Simulation summary

Task: estimate the DFT-r2SCAN result for monoclinic Ti$_8$O$_2$N$_3$ (C2/m, #12).
Answer: ρλ product along the least favorable axis 23.6 ×10⁻¹⁶ Ω m²

Q: What does DFT-r2SCAN give for Ba3Zn2Sn3 (Cmcm)?
A: The ρλ product along the least favorable axis is 106 ×10⁻¹⁶ Ω m².